{"formula": "CrB2", "sg": "R-3m", "xc": "PET-OMat-S (machine-learned potential)", "heat of formation [eV per atom]": -0.41, "lab value": "CrB2 (hexagonal, P6/mmm): formation enthalpy -125.5 kJ/mol (298 K)"}